First-principles data

Within r²SCAN+rVV10, Ca3SbP (space group Pnma, #62) is found to have an electron mass (along a) of 0.70 m_e, an electron mass (along c) of 0.78 m_e and an electron mass (along b) of 1.4 m_e.

Within r²SCAN+rVV10, NaSn2Cl5 (space group Pnnm, #58) is found to have an electron mass (along c) of 0.91 m_e, an electron mass (along b) of 1.2 m_e and an electron mass (along a) of 3.6 m_e.

Within DFT-r2SCAN, GaPOS3 (space group P1) is found to have an electron mass (at 25° from [101]) of 0.68 m_e, an electron mass (at 18° from b) of 1.1 m_e and an electron mass (at 6° from [1−1−1]) of 1.9 m_e.

Within DFT-r2SCAN, Ca2CuRuO6 (space group P21/c) is found to have an electron mass (at 5° from a) of 2.2 m_e, an electron mass (along b) of 2.8 m_e and an electron mass (at 5° from the normal to the ab plane) of 7.6 m_e.

C16H19CrS2 (space group P-1, #2) was studied in r²SCAN+rVV10, where its electron mass (at 2° from b) equals 3.5 m_e and its electron mass (at 8° from a) equals 15 m_e.

Within DFT-r2SCAN, CsP2IO8 (space group C2/m, #12) is found to have an electron mass (along b) of 0.38 m_e and an electron mass (at 10° from a) of 17 m_e.

BiFeCr2O8 (space group C2/m, #12) was studied in r²SCAN+U, where its electron mass (at 11° from [101]) equals 0.92 m_e, its electron mass (along b) equals 2.9 m_e and its electron mass (at 7° from [10−1]) equals 5.1 m_e.

Within r²SCAN+rVV10, Na3Sr3Bi2Sb (space group P-62m, #189) is found to have an electron mass (in the ab plane) of 0.17 m_e and an electron mass (along c) of 0.093 m_e.

BaSiP2 (space group C2/c, #15) was studied in r²SCAN+rVV10, where its electron mass (at 3° from the normal to the ab plane) equals 0.90 m_e and its electron mass (across that direction) equals 0.32 m_e.

Within r²SCAN+rVV10, SrBi5O9 (space group P1) is found to have an electron mass (at 6° from b) of 5.3 m_e and an electron mass (at 8° from a) of 19 m_e.

Na2FeO4 (space group Cmcm) was studied in r²SCAN+U, where its electron mass (along a) equals 3.1 m_e, its electron mass (along b) equals 5.2 m_e and its electron mass (along c) equals 30 m_e.

Within DFT-r2SCAN, K4Ac3PuO8 (space group R-3m, #166) is found to have an electron mass (in the ab plane) of 3.9 m_e and an electron mass (along c) of 5.8 m_e.

Ba3Lu2O5Se (space group P4/mmm, #123) was studied in DFT-r2SCAN, where its electron mass (in the ab plane) equals 0.74 m_e and its electron mass (along c) equals 0.35 m_e.

Na2RhO2F (space group P-3m1, #164) was studied in DFT-r2SCAN, where its electron mass (in the ab plane) equals 1.1 m_e.

Within DFT-r2SCAN, Mg6Ge2Si (space group Immm, #71) is found to have an electron mass (along b) of 0.27 m_e, an electron mass (along c) of 0.27 m_e and an electron mass (along a) of 0.28 m_e.

Na2CuSi4O10 (space group P-1) was studied in DFT-r2SCAN, where its electron mass (along a) equals 7.4 m_e and its electron mass (at 10° from c) equals 42 m_e.

Within r²SCAN+rVV10, BaHgBr4 (space group I41/a) is found to have an electron mass (in the ab plane) of 0.41 m_e and an electron mass (along c) of 0.59 m_e.

SrCa2IrO5 (space group Immm, #71) was studied in DFT-r2SCAN, where its electron mass (along a) equals 0.32 m_e.

La8Cu3O16 (space group P1) was studied in DFT-r2SCAN, where its electron mass (at 3° from c) equals 1.6 m_e, its electron mass (at 28° from b) equals 2.2 m_e and its electron mass (at 10° from the normal to the bc plane) equals 13 m_e.

Sr3Sc2O5Se (space group P4/mmm, #123) was studied in DFT-r2SCAN, where its electron mass (in the ab plane) equals 0.91 m_e and its electron mass (along c) equals 0.41 m_e.

Within DFT-r2SCAN, Fr3Mg2H7 (space group I4/mmm, #139) is found to have an electron mass (in the ab plane) of 0.49 m_e and an electron mass (along c) of 13 m_e.

Within r²SCAN+rVV10, Sr4SCl6 (space group P42/nmc) is found to have an electron mass (in the ab plane) of 0.46 m_e and an electron mass (along c) of 0.40 m_e.

Within r²SCAN+rVV10, C16H10CrO6S (space group P2_1/m, #11) is found to have an electron mass (along b) of 20 m_e.

C7H12AgNO3S (space group C2, #5) was studied in r²SCAN+rVV10, where its electron mass (along b) equals 1.5 m_e and its electron mass (along a) equals 2.3 m_e.

TaAsO4 (space group Pc, #7) was studied in DFT-r2SCAN, where its electron mass (at 7° from a) equals 1.1 m_e, its electron mass (at 7° from the normal to the ab plane) equals 1.2 m_e and its electron mass (along b) equals 5.3 m_e.

LuCuO2 (space group P6_3/mmc, #194) was studied in DFT-r2SCAN, where its electron mass (in the ab plane) equals 0.92 m_e and its electron mass (along c) equals 0.49 m_e.

Within DFT-r2SCAN, TlH2PO3 (space group Pna2_1, #33) is found to have an electron mass (along c) of 0.39 m_e, an electron mass (along a) of 1.0 m_e and an electron mass (along b) of 1.6 m_e.

Within r²SCAN+rVV10, Rb2Pt3USe6 (space group Fmmm, #69) is found to have an electron mass (along a) of 1.1 m_e, an electron mass (along c) of 1.6 m_e and an electron mass (along b) of 46 m_e.

Ba3CaU2S9 (space group P-3m1) was studied in r²SCAN+rVV10, where its electron mass (in the ab plane) equals 2.8 m_e.

Within DFT-r2SCAN, Li4IrO5 (space group P-1, #2) is found to have an electron mass (at 5° from b) of 8.5 m_e, an electron mass (at 10° from the normal to the ab plane) of 14 m_e and an electron mass (at 11° from a) of 33 m_e.

Within r²SCAN+rVV10, Na3TbY2Te6 (space group C2/m, #12) is found to have an electron mass (along b) of 0.41 m_e, an electron mass (along a) of 0.41 m_e and an electron mass (normal to the ab plane) of 0.63 m_e.

Within DFT-r2SCAN, YAg3Sc2Se6 (space group C2/m, #12) is found to have an electron mass (along b) of 1.0 m_e, an electron mass (at 7° from the normal to the bc plane) of 1.1 m_e and an electron mass (at 7° from c) of 2.0 m_e.